Computed values

rhombohedral SnGe₂N₄ [R3m, rhombohedral] / PBEsol / elastic constant C33: 431.2 GPa / elastic constant C44: 114.3 GPa / Poisson's ratio (Hill average): 0.246 / Vickers hardness (empirical estimate): 18.92 GPa / longitudinal speed of sound in a polycrystal: 7.370 km/s / transverse speed of sound in a polycrystal: 4.275 km/s